[r2SCAN+rVV10] LiGaCl4 [I-4]: static relative permittivity = 4.1
[r2SCAN+rVV10] CrOBr2 [C2/m]: formation enthalpy = -1.25 eV/atom
[r2SCAN meta-GGA] Tm2O2Se [P-3m1] (remark: 4f moments left out): total magnetic moment per atom = 0.00 Bohr magnetons per atom
[r2SCAN+rVV10] Hg2TaOF5 [P1]: formation enthalpy = -2.54 eV/atom